Simulation summary

We ran r²SCAN on a free-standing 1.07 nm thick (001) film of TiSi2 in Cmcm (6 atomic layers, 300 K, current along [1-10]) (remark: not checked against measurements) and found that its Sharvin conductance per unit width with E$_F$ shifted by -0.2 eV is 5.57 G₀/nm, its Sharvin conductance per unit width with E$_F$ shifted by -0.1 eV is 4.78 G₀/nm, its Sharvin conductance per unit width with E$_F$ shifted by +0.1 eV is 3.32 G₀/nm and its Sharvin conductance per unit width with E$_F$ shifted by +0.2 eV is 3.05 G₀/nm.
We ran PBEsol on rescaled r²SCAN geometries on PdSi in #62 (remark: not checked against measurements) and found that its bulk ballistic conductance per unit area along [100] at room temperature is 0.604 ×10¹⁵ S/m².
When an Mo-atom interstitial in amorphous SiCN:H film material with hydrogen concentration of 21 at.% (q = +1, midgap Fermi level, mean over the most stable site in each supercell) is calculated with PBEsol on r²SCAN geometries (remark: not checked against measurements; the glass is a bond-switching model; the guest binds to a flaw of the glass in some cells; the glass settled further in some cells; this method may prefer other sites), the solution energy with respect to elemental bulk Mo is 1.93 eV and the formation energy with μ_Mo set to the energy of an isolated Mo atom is -5.19 eV.
When a Ga atom (bonded to 5 O; 2.31 Å from the defect) at interstitial H (charge -1; as a hydroxyl; nearest metals Ga at 2.3 Å, Ga at 2.5 Å, Ga at 2.5 Å, Ga at 2.6 Å and In at 3.0 Å) in amorphous InGaO_x (In/Ga = 1/2) is calculated with HSE06 on r²SCAN geometries (remark: such values missed their lab check; a learned potential made the glass; metals trap two of the electrons, and in HSE06 such forms are almost never as stable as charge +1; includes a lasting rearrangement of the glass), the ⁷¹Ga quadrupole coupling C_Q (eQV_zz/h) is 16.5 MHz.
When an O atom (neighbours Ga at 1.82 Å (which has 4 O), Ga at 1.87 Å (5 O), Ga at 2.03 Å (5 O); 2.81 Å from the defect) at an O vacancy (charge 0; the missing O was bonded to 1 In and 2 Ga; nearest metals Ga at 1.8 Å, In at 1.8 Å, Ga at 2.6 Å, Ga at 3.3 Å and Ga at 3.3 Å) in amorphous In-Ga-Zn oxide (In:Ga:Zn = 1:4:1) is calculated with r²SCAN with a full core hole (remark: such values missed their lab check; a learned potential made the glass), the O K-edge absorption onset shift relative to the same atom without the defect is -0.20 eV and the O K-edge XAS spectral centroid relative to that of the same atom in the absence of the defect is 0.02 eV.
We ran HSE on interstitial Si in Al8SbAs7 in F-43m (an ordered alloy) (remark: a lower state may be missing; this method missed its lab check) and found that its transition level (2+/0) above E$_v$ is 1.11 eV and its transition level (2+/0) below E$_c$ is 0.55 eV.
When a Ta atom (bonded to 5 Br, and to O of the surface) of intact adsorbed TaBr5 on α-cristobalite SiO$_2$(101) surface with 4.9 single silanol groups per nm² (coverage = 0.61/nm2) is calculated with PBEsol ΔSCF on r²SCAN+rVV10 geometries (remark: not checked against measurements; less sure for a transition metal in a compound), the Ta 4f7/2 binding energy shift relative to Ta bonded to 5 Br in gas-phase TaBr$_5$ is -0.88 eV.
When cyclopentadienyl on the Ir(100) surface (periodic surface cell of 1.19 square nanometres) is calculated with rev-vdW-DF2 (remark: a forced packing, past saturation), the electron work function at a surface coverage of 4.2 nm⁻² is 4.14 eV and the Δq$_{Bader}$ per adsorbate (mean, negative for electron gain) at 4.2 nm⁻² is -0.25 e.
We ran HSE06//r²SCAN+rVV10 on diamond(111), with one H on each top C atom, after replacing 18.3 H per nm² by Cl (in-plane supercell area: 0.88 nm2) (remark: a rebuilt layer, which a real surface needn't reach; r2SCAN+rVV10 missed its lab check on level shifts) and found that its vacuum potential energy step change from the unmodified surface, relative to the deep-slab potential is 2.98 eV.
We ran PBE0-D3(BJ)//ωB97X-D3(BJ) on the gas-phase dissociative electron attachment e⁻ + YCl2(NHtBu) → YCl(NHtBu) + Cl⁻ (remark: not checked against measurements) and found that its 0 K thermochemical limit for the reaction is 1.80 eV.
When the surface step Al(C$_2$H$_5$)F$_2$* → AlF$_2$* + C$_2$H$_5$* on Al-terminated ZrAl$_3$(110) with the D0₂₃ structure is calculated with r²SCAN+rVV10//rev-vdW-DF2 (remark: the same calculation in rev-vdW-DF2 missed its lab check; the top lies below the separated reactants or products), the transition-state energy relative to the adsorbed reactant is 0.48 eV and the E$_{TS}$ relative to the gas-phase reactant is -1.85 eV.
We ran PBEsol on HSE06 geometries on the $\mathrm{C_{Si}}$-$\mathrm{Mg_{Si}}$ associate in β-Si$_3$N$_4$ (charge -1, spin 1/2, about C1 symmetry, nucleus: C with 3 N at 1.31 to 1.42 Å, part of the defect, 2.65 Å from the atom with the most spin) and found that its isotropic HFCC for ¹³C is 0.06 MHz, its ¹³C anisotropic hyperfine parameter b (A∥ = a + 2b) is 0.57 MHz and its Voronoi atomic spin population ρ is -0.001 electrons.
We ran r²SCAN+rVV10 on r²SCAN geometries on the recoil ejection of Hf from the surface of m-HfO$_2$($\bar{1}$11), bare before treatment, with S on O sites at 0.8 nm⁻² (outward kick perpendicular to the surface on the Hf atom (5 Hf-O plus 1 Hf-S surface bonds, 1.13 Å below the top atom), 1.31 nm² supercell at 0 K) (remark: not checked against measurements) and found that its unrelaxed removal energy of neutral Hf (all atoms fixed) is 23.79 eV.
When an Y adatom on Rh(110) is calculated with r²SCAN+rVV10 (remark: this method missed its lab check on metal adatoms; the slab's magnetism may be an artefact), the E$_{ads}$ (vs. isolated atom, negative = bound) is -6.859 eV.
When Ru(cyclo[CCHCHCHCH])Cp adsorbed on Al/Ru-terminated RuAl(110) is calculated with r²SCAN+rVV10//rev-vdW-DF2 (remark: the same calculation in rev-vdW-DF2 missed its lab check; an adsorbate's ring lies on the surface, and has nearly left its metal; the slab's lower magnetic state isn't used), the formation energy (reference species: Ru(s), CH$_4$(g), H$_2$(g)) is 10.99 eV.
When H$_2$* on Si-terminated PtSi(011) (b < a < c) at a preadsorbed Pt coverage of 12.7 nm⁻² (periodic surface cell of 1.58 square nanometres) is calculated with RPBE//rev-vdW-DF2 (remark: the same calculation in rev-vdW-DF2 missed its lab check on clean surfaces; the surface itself rearranges; the layer rearranges into a lower form than its reference; it may split as it lands; the layer is metastable), the E$_{ads}$ (negative if bound) is 0.09 eV.
We ran r²SCAN+rVV10 on a surface O atom (bonded to 2 Zr, and to Ti of the adsorbate; 0.1 Å above the adsorbate-free surface's top heavy atom) beside reacted Ti(OiPr)4 (split into C9H21O3Ti (on O and Zr) and C3H7O (on Zr)) on bare monoclinic-phase ZrO$_2$ ($\bar{1}$11) substrate (coverage = 0.56/nm2) (remark: other products may be lower) and found that its min. O-Zr bond distance is 2.12 Å, its longest O-Zr bond distance is 2.32 Å and its O–Ti bond length to the adsorbate is 1.84 Å.
When a Zn atom (with a share of the trapped electrons; neighbours O at 1.99, 2.06 and 2.17 Å; nearest metal Zn at 2.43 Å; 1.6 Å from the defect) at an O vacancy with one H 2.4 Å away (charge -1; as H on metal; the missing O was bonded to 1 In and 2 Zn; the metals nearest to the vacant site are Zn at 1.5 Å, Zn at 1.6 Å, In at 2.4 Å, Zn at 2.8 Å and Zn at 2.9 Å) in amorphous 5:1:6 indium-gallium-zinc oxide is calculated with LAK on r²SCAN geometries (remark: such values missed their lab check; a learned potential made the glass; it may ionize in a larger cell; metals trap two of the electrons, and in HSE06 such forms are almost never as stable as charge +1), the nuclear quadrupole coupling constant C_Q of ⁶⁷Zn is -24.0 MHz and the asymmetry η$_Q$ of the quadrupole coupling tensor is 0.57.
We ran PBE0-D3(BJ)/SMD//B3LYP-D4 on the HF$_2$⁻-induced splitting of the Si–N bond of the water-solvated silicon nitride cluster Si(OH)$_3$-NH$_2$ (explicit solvation by 2 further H2O, 1 mol dm⁻³ etchant, by an associative mechanism) (remark: this method missed its lab check; the change with temperature is unreliable; ωB97M-V's Si-N barriers are far below those from measured etch rates) and found that its log₁₀(k$_{TST}$/s⁻¹) per bond (80 °C, [etchant] = 1 M) is 5.5.
When CH$_2$CC(ads) → CHCC(ads) + H(ads) on HfN(100) with mixed Hf/N termination is calculated with rev-vdW-DF2 (remark: this method missed its lab check), the transition-state energy relative to the adsorbed reactant is 1.30 eV.
We ran optB88-vdW//rev-vdW-DF2 on adsorbed H$_2$ on the Al/Cu-terminated (001) facet of the η2 phase of CuAl (lattice parameters a > c > b) (remark: the same calculation in rev-vdW-DF2 missed its lab check on binding energies) and found that its ΔG$_{ads}$ (harmonic approximation, 200 °C, 10 Pa) is 0.67 eV, its ΔG$_{ads}$ (harmonic approximation, 300 °C, 10 Pa) is 0.81 eV and its ΔG$_{ads}$ (harmonic approximation, 400 °C, 10 Pa) is 0.95 eV.
When the Ga recoil in GaP in #216 (PKA coordinated by 4 P, 144-atom supercell, 0 K, recoil direction [-1 -0.72 0.65], 11° from the direction to a bonded neighbor, impact parameter 0.5 Å with the P atom 2.3 Å ahead, single trajectory, PKA energy 17.2 eV) is calculated with r²SCAN molecular dynamics, the PKA displacement magnitude Δr(t = 6.24 fs) is 0.43 Å, the PKA displacement magnitude Δr(t = 7.96 fs) is 0.54 Å, the PKA displacement magnitude Δr(t = 11.64 fs) is 0.75 Å, the PKA displacement magnitude Δr(t = 18.08 fs) is 1.03 Å, the PKA displacement magnitude Δr(t = 25.59 fs) is 1.23 Å and the PKA displacement magnitude Δr(t = 39.18 fs) is 1.52 Å.
When an In atom (with a share of the trapped electrons; neighbours O at 2.12 and 2.40 Å; nearest metal Zn at 3.06 Å; 2.96 Å from the defect) at interstitial H (charge -1; as a hydroxyl; nearest metals Ga at 2.4 Å, Zn at 2.6 Å, In at 3.0 Å, Ga at 3.1 Å and Ga at 3.5 Å) in amorphous 1:2:1 indium-gallium-zinc oxide is calculated with HSE06 ΔSCF on r²SCAN geometries (remark: not checked against measurements; a learned potential made the glass; it may ionize in a larger cell; metals trap two of the electrons, and in HSE06 such forms are almost never as stable as charge +1; without the cell's charged background, about 0.2 eV higher per unit of positive charge), the E$_B$(In 3d) − ⟨E$_B$(In 3d, defect-free film)⟩ is -0.75 eV.
We ran r²SCAN+rVV10//rev-vdW-DF2 on CH$_3$C(CH$_3$)N(ads) → CH$_3$C(CH$_2$)N(ads) + H(ads) on Al-terminated NiAl(100) (remark: the same calculation in rev-vdW-DF2 missed its lab check) and found that its transition-state energy relative to the adsorbed reactant is 1.00 eV.
When diffusion of the $\mathrm{Nb_{Zr}}$-$\mathrm{V_{Zr}}$ complex in rock-salt ZrN (path: the lowest for long-range travel) is calculated with r²SCAN (remark: a rival form or path lies close; not checked against measurements), the ΔP$_{min}$, lowest principal value of the transition-state elastic dipole tensor less the orientational average of the ground-state one (P > 0 for expansion) is 2.8 eV, the ΔP$_2$ (ΔP$_1$ ≤ ΔP$_2$ ≤ ΔP$_3$), principal values of the saddle-point elastic dipole minus the orientation-averaged ground-state dipole, positive = expansive is 9.6 eV and the largest eigenvalue of ΔP$_{ij}$ = P$_{ij}$(saddle) − ⟨P$_{ij}$(ground state)⟩ averaged over orientations (positive for lattice expansion) is 26.6 eV.
We ran GGA-PBEsol on polar orthorhombic (Pca21) HfO$_2$ with Cr on 12.5% of the cation sites and compensating vacancies on 3.12% of the O sites (mechanically free, single SQS configuration Hf$_{28}$Cr$_4$O$_{62}$, uniform polarization flip, spacer layers turn polar and polar layers turn into spacers) (remark: not checked against measurements; another path to the same state is lower) and found that its polarization switching barrier is 107.2 meV per formula unit.
When an additional zinc atom in the amorphous W$_2$C matrix (initially placed in the largest voids and relaxed, averaged over sites) is calculated with r²SCAN (remark: a learned potential made the glass), the Bader charge of Zn at the transition state of the easiest hop is 0.15 e, the V$_{Bader}$(Zn) at the lowest-barrier saddle point is 11.7 Å3, the magnetic moment of Zn at the easiest hop's saddle is 0 μB and the distance from Zn to its nearest atom at the easiest hop's saddle is 2.13 Å.
We ran HSE06 on r²SCAN geometries on the recoil ejection of SiH3 from the surface of initially bare Si(111), with adatoms and rest atoms (2×2), then modified (added H: 15.6 per nm²) (whole SiH$_3$ group kicked along the outward surface normal, 1 Si–Si bond to the surface, group's Si atom 0.73 Å below the topmost atom, 1.54 nm² cell, 0 K) (remark: the same calculation in r2SCAN missed its lab check on differences between elements' cohesive energies) and found that its frozen-fragment dissociation energy for loss of neutral SiH$_3$ is 3.02 eV.
We ran PBEsol ΔSCF on HSE06 geometries on an O atom (bonded to 2 Zn at 2.04 to 2.12 Å, 1 Hf at 2.06 Å and 1 In at 2.34 Å; 2.3 Å from the defect's centre; 1.0 Å into the amorphous InGaZn4O7 from the interface) at an O vacancy (charge 0; 0.6 Å into the amorphous InGaZn4O7 from the interface) in a stack of amorphous HfO$_2$/amorphous InGaZn$_4$O$_7$ heterostructure (remark: atoms' shifts narrowly missed their lab check; one small model of the interface) and found that its O 1s CLS vs. mean BE inside defect-free a-InGaZn$_4$O$_7$ is -0.64 eV, its O 1s ΔBE (initial-state part, ref. mean BE inside a-InGaZn$_4$O$_7$ without the defect) is -0.47 eV and its screening contribution to the O 1s binding-energy shift with respect to the average inside the a-InGaZn$_4$O$_7$ without the defect is -0.17 eV.
We ran RPBE on rescaled r²SCAN geometries on the point defect $\mathrm{S_{i}}$ in IrO$_2$ in #136 (lowest-energy site, kick-out configuration with S on the O site, S coordinated by 1 O, host O displaced from lattice sites, S referenced to S$_2$ gas) (remark: not checked against measurements) and found that its solution energy E$_{sol}$ excluding zero-point energy is 3.87 eV and its solution energy E$_{sol}$ with r²SCAN ZPE is 3.95 eV.
When adsorbed SF$_6$ on clean In$_{0.5}$Ga$_{0.5}$As(110) (0.69 intact molecules per nm²) is calculated with r²SCAN+rVV10 (remark: the alloy is an ordered stand-in; at best metastable, as a reacted form is lower in r2SCAN+rVV10), the adsorption-induced deformation energy of the surface is 0.00 eV, the E$_{def}$(adsorbate) is 0.01 eV, the interaction energy (E$_{int}$) of the distorted fragments, adsorbate and surface is -0.31 eV and the non-local van der Waals contribution to the adsorption energy is -0.21 eV.
When the $\mathrm{N_{S}}$-$\mathrm{W_{Mo}}$ associate in 2H-MoS$_2$ (2H polytype, at the measured lattice, charge -1, Cs symmetry, local vibrational mode: the highest of 4) is calculated with RPBE, the ν$_{harm}$ is 581 1/cm.